At the HSE06 on r²SCAN+rVV10 geometries level, cation-anion co-doped ZrO2 (La on 12.5% of metal sites, F on 6.25% of anion sites) in the antipolar orthorhombic Pbca phase (stress-free, Zr28La4O60F4 SQS supercell, one configuration) (remark: not checked against measurements) shows an energy relative to the polar Pca21 phase of 2.4 meV per formula unit. At the HSE06 ΔSCF level, an O atom (bonded to 3 Al at 1.77 to 1.83 Å; 2.3 Å into the amorphous Al2O3 from the interface) in a stack of Al2O3 on Ge(001) (remark: atoms' shifts narrowly missed their lab check; one small model of the interface) shows a core-level O 1s binding-energy shift (relative to the mean line inside the amorphous Al2O3) of -0.25 eV. According to r²SCAN+rVV10//rev-vdW-DF2, cleavage of chlorine from surface-bound SiCl2CH3, with SiClCH3 and Cl both staying adsorbed, on tetragonal MoSi2(112) terminated by silicon (remark: not checked against measurements) has a reaction energy (each species adsorbed separately) of -0.33 eV. According to optB88-vdW//rev-vdW-DF2, cyclo[C(CH2CH3)CH2CH2CH2CH2]* → cyclo[C(CH2CH3)CH2CH2CH2CH]* + H* on Ru(10-15) (remark: the same calculation in rev-vdW-DF2 missed its lab check) has an activation barrier from the adsorbed reactant of 0.07 eV. At the HSE06 ΔSCF on r²SCAN+rVV10 geometries level, a C atom (bonded to 2 H and 2 C; the higher in binding energy of 2 such) of intact adsorbed BuSH on dried a-SiO2 slab with a free OH coverage of 1.4 nm⁻² and strained Si exposed at the surface (adsorbate coverage of 0.69 per nm²) (remark: not checked against measurements; one small patch, and a learned potential made the glass; the surface is metastable, as it has a lower form) shows a core-level C 1s binding-energy shift (relative to C bonded to 2 H and 2 C in gaseous BuSH, 1.52 and 1.53 Å from its heavy neighbours) of 0.58 eV. According to r²SCAN on r²SCAN+rVV10 geometries, intact adsorbed SiMe2(NMe2)2 on clean NiAl(110) surface (adsorbate coverage of 1.08 per nm²) has a work function with the adsorbate of 2.77 eV. At the r²SCAN+rVV10 level, the reaction Si-F + H2O → Si-OH + HF of one molecule with one Si-F bond in fluorosilicate glass (SiOF) with 7 atomic percent fluorine (model composition Si36F8O68) (at one 1.58 Å bond picked for a low transition state, with the attacked Si bonded to 1 F and 3 O, and the leaving F to 1 Si, before the molecule comes) (remark: the glass is a bond-switching model) shows a Bader charge of the attacked Si of 3.27 e and a Bader charge of the leaving F of -0.84 e. At the ωB97X-D3(BJ) level, the gas-phase ligand exchange Pt(MeCp)(CH3)3 + Al(CH3)2Cl → Pt(MeCp)(CH3)2Cl + Al(CH3)3 shows a reaction entropy at 298 K and 1 bar of -9.0 J/(mol K) and a zero-point contribution to the reaction enthalpy of -4.1 kJ/mol. At the HSE06 on r²SCAN geometries level, an O atom (bonded to 1 In, 1 Ga and 2 Zn; 3.07 Å from the defect) at interstitial H (charge -1; as a hydroxyl; nearest metals Ga at 2.5 Å, In at 2.7 Å, Ga at 2.8 Å, In at 3.0 Å and Zn at 3.1 Å) in amorphous In-Ga-Zn oxide (In:Ga:Zn = 1:1:2) (remark: such values missed their lab check; a learned potential made the glass; the structure isn't a minimum in HSE06; metals trap two of the electrons, and in HSE06 such forms are almost never as stable as charge +1; includes a lasting rearrangement of the glass) shows a quadrupole coupling C_Q of ¹⁷O of 2.60 MHz. At the DFT (r2SCAN) level, a substrate-free layer, 0.84 nm thick, parallel to the (10-10) plane of MoP (space group P-6m2) (thickness: 6 atomic layers, termination: asymmetric (P on top), adsorbate: N (ordered, top side only), coverage: 9.7 atoms/nm²) (remark: the adsorbed layer is unstable against desorbing as molecules) shows a density of states at the Fermi level (per atom of the conductor) of 0.375 states/(eV atom). According to CCSD(T)//ωB97X-D3(BJ), gas-phase negative ion formation via e⁻ + RuCl2Br2 → RuClBr2⁻ + Cl (remark: not checked against measurements; a large triples correction) has a thermochemical threshold energy at 0 K of -1.38 eV. According to PBEsol + defect scattering theory, a nitrogen interstitial defect in Al2Cu (space group I4/mcm) (remark: not checked against measurements) has a residual resistivity in the dilute limit (averaged over directions) of 9.85 μΩ cm per at.%.